DFT results

Task: estimate the PBEsol+DMFT result for Pd3O4 (Cmmm).
Answer: largest long-lived d-shell local moment in the paramagnetic state 1.568 μ_B and maximum equal-time d-shell moment 1.704 μ_B

Q: What does PBEsol+DMFT give for TiPtSi (F-43m)?
A: The largest long-lived d-shell local moment in the paramagnetic state is 0.045 μ_B and the maximum equal-time d-shell moment is 1.573 μ_B.

Q: What does PBEsol+DMFT give for SrCu2O3 (Cmmm) (at 10 gigapascals)?
A: The largest long-lived d-shell local moment in the paramagnetic state is 0.774 μ_B and the maximum equal-time d-shell moment is 0.913 μ_B.

Q: What does PBEsol+DMFT give for VRuFe4 (F-43m)?
A: The largest long-lived d-shell local moment in the paramagnetic state is 1.275 μ_B, the maximum equal-time d-shell moment is 2.163 μ_B and the quasi-particle mass in units of the bare band mass is 2.815.